Computed values

Calculations on the NbZn3/AlAs(001) interface with r²SCAN with HSE06 band edges (remark: this method failed its lab check) yield an n-type Schottky barrier height of 0.87 eV and a p-type Schottky barrier height of 1.13 eV.
Calculations on the RhAs/6H-SiC(000-1) interface with r²SCAN with HSE06 band edges (remark: this method failed its lab check) yield an n-type Schottky barrier height of 1.04 eV and a p-type Schottky barrier height of 1.87 eV.
Calculations on Pm-3m SrTl(100) on Pnnm In4Te3(100) with r²SCAN+rVV10 with HSE06 band edges (remark: this method failed a lab check: a barrier's change between two metals on one substrate) yield an n-type Schottky barrier height of 0.01 eV and a p-type Schottky barrier height of 0.45 eV.
With r²SCAN with HSE06 band edges, we obtain for LaIr2 on BP(001) (remark: this method failed its lab check) an n-type Schottky barrier height of 1.44 eV and a p-type Schottky barrier height of 0.51 eV.
With r²SCAN+rVV10 with HSE06 band edges, we obtain for P-3m1 Ta2C(0001) on 6H SiC(0001)B (remark: this method failed a lab check: a barrier's change between two metals on one substrate) an n-type Schottky barrier height of 0.68 eV and a p-type Schottky barrier height of 2.24 eV.
With r²SCAN+rVV10 with HSE06 band edges, we obtain for an orthorhombic CoB(110)/hexagonal In2Se3(10-10) Schottky contact (remark: this method failed a lab check: a barrier's change between two metals on one substrate) an n-type Schottky barrier height of 0.45 eV and a p-type Schottky barrier height of 1.41 eV.
Calculations on Fm-3m DyH2(111) on Fd-3m Si(110) with r²SCAN+rVV10 with HSE06 band edges (remark: this method failed a lab check: a barrier's change between two metals on one substrate; 4f levels left out) yield an n-type Schottky barrier height of 0.84 eV and a p-type Schottky barrier height of 0.27 eV.
Calculations on Pt(110)/β-Ga2O3(100) interface with Zr on the Ga site (areal density 1.89 × 10¹⁴ cm⁻²) with DFT (r2SCAN) (remark: a lone dopant may differ; an idealized interface; this method failed its lab check on Si and Ge) yield an electron Schottky barrier height of 0.63 eV and a barrier height for hole injection from the contact of 2.39 eV.
With r²SCAN with HSE06 band edges, we obtain for the IrSi/Si(110) interface, with interfacial Bi (remark: this method failed its lab check) an n-type Schottky barrier height of 0.45 eV and a p-type Schottky barrier height of 0.66 eV.
Calculations on the ErGa2/6H-SiC(000-1) interface with r²SCAN with HSE06 band edges (remark: this method failed its lab check; 4f levels left out) yield an n-type Schottky barrier height of 1.74 eV and a p-type Schottky barrier height of 1.17 eV.
Calculations on an orthorhombic BaPd(010)/orthorhombic LaYO3(100) Schottky contact with r²SCAN+rVV10 with HSE06 band edges (remark: this method failed a lab check: a barrier's change between two metals on one substrate) yield an n-type Schottky barrier height of 2.17 eV and a p-type Schottky barrier height of 4.18 eV.
Calculations on Ti on ZnTe(110) with r²SCAN with HSE06 band edges (remark: this method failed a lab check: a barrier's change between two contacts on one III–V crystal; this method failed a lab check: a barrier's change between two nitrides or other such compounds on Si or Ge) yield an n-type Schottky barrier height of 0.79 eV and a p-type Schottky barrier height of 1.17 eV.